First-principles data

When SiH₄ adsorbed on the mixed nickel/silicon-terminated (111) face of NiSi already covered with 6.9 chlorine atoms per square nanometer (slab area 1.16 × 10⁻¹⁴ cm² per cell) is calculated with rev-vdW-DF2, the shortest bond from adsorbate Si to surface Ni is 2.84 Å, the shortest bond from adsorbate H to surface Ni is 1.65 Å and the longest Si-H bond length within the adsorbate is 1.56 Å.